Simulation summary

With DFT (r2SCAN), we obtain for the (110) surface plane of Sc-Ru-Au compound Sc5RuAu4 [P4/mmm] (9.3 Å film) a workfunction of 3.73 eV.
Calculations on the (11-20) surface plane of Pt-Ni-Al compound Pt3NiAl5 [P3m1] (8.3 Å film) with MS-B86bl yield a workfunction of 4.52 eV.
With DFT (PBEsol), we obtain for the (010) surface plane of Sr-Rh-Bi compound SrRh2Bi2 [P21/m] (7.1 Å film) a workfunction of 3.83 eV.
Calculations on the (010) surface plane of iridium silicide (Ir2Si) [Pnma] (6.0 Å film) with r2SCAN+SOC yield a workfunction of 5.09 eV.
With DFT (r2SCAN), we obtain for the (0001) surface of Ag4CuS2 [R-3m] (7.1 Å film) a workfunction of 4.51 eV.
With DFT (LDA), we obtain for the (110) surface plane of Ru-Pt-Ni compound RuPtNi2 [P4/mmm] (7.4 Å film) a workfunction of 5.49 eV.
Calculations on the (100) surface of BaScAu [P4/nmm] (14.5 Å film) with hybrid DFT (HSE06) yield a workfunction of 2.45 eV.
With DFT (r2SCAN), we obtain for the (111) surface plane of tricopper silicide (Cu3Si) [Pm-3m] (10.4 Å film) a workfunction of 4.87 eV.
With TM, we obtain for the (010) surface of PtPd5 [C2/m] (16.5 Å film) a workfunction of 4.93 eV.
With DFT (PBEsol), we obtain for the (100) surface plane of Ti-Zn-Bi compound TiZnBi [I4/mmm] (12.5 Å film) a workfunction of 4.00 eV.
With vdW-DF, we obtain for the (110) surface plane of palladium boride (Pd2B) [Pnnm] (13.8 Å film) a workfunction of 4.24 eV.
With hybrid DFT (HSE06), we obtain for a (110) surface slab of Ti-Ta-Mn compound TiTaMn (about 11 Å thick, with V for the outermost Mn) a workfunction of 5.04 eV.